DFT results

Crystal; System; Theory; Remark; a_iso(²⁷Al) [MHz]; Axial part b of the aluminum-27 hyperfine interaction (A∥ = A_iso + 2b) [MHz]
corundum (Al2O3); vanadium atom occupying an Al lattice site, charge -1, spin 3/2, about C3 symmetry, nucleus: Al with 6 O at 1.88 to 1.96 Å, 2.63 Å from the atom with the most spin; DD-PBE0 on HSE06 geometries; the isotropic part lacks core polarization; -2.02; 0.98
w-AlN; Ni atom occupying an Al lattice site (Ni_Al), charge -1, spin 1, about Cs symmetry, nucleus: Al with 4 N at 1.89 to 1.90 Å, 4.95 Å from the atom with the most spin; DD-PBE0 on HSE06 geometries; the isotropic part lacks core polarization; 1.53; 0.33